Q: What does r2SCAN+D3(BJ) give for stibnite antimony trisulfide (No. 62)?
A: The mean electron effective mass is 0.41 electron masses.

Q: What does r2SCAN+rVV10 give for Mn2GeBr6 (No. 12)?
A: The hole mass (harmonic mean over directions) is 1.129 m_e and the largest spin moment on one atom is 4.607 μB.

Task: estimate the MACE-MPA-0 (machine-learned potential) result for GaAl4Sb2As3 (No. 119).
Answer: formation energy -0.3 eV per atom

Q: What does DFT-HSE06 give for aluminum arsenate (No. 20) (at the lattice parameters of GaAsO4)?
A: The computed band gap is 6.2 eV.

Task: estimate the DFT-r2SCAN result for Sc2AsBi (No. 123).
Answer: bulk modulus 76 GPa

Q: What does MACE-MPA-0 (machine-learned potential) give for TiV3Si2C6 (P3m1)?
A: The volume is 11 Å³ per atom.

Q: What does DFT-HSE06 give for ReMoP2 (No. 194)?
A: The volume is 14 Å³ per atom.

Task: estimate the DFT-r2SCAN result for In4P2NSb (No. 25).
Answer: bulk modulus 68 GPa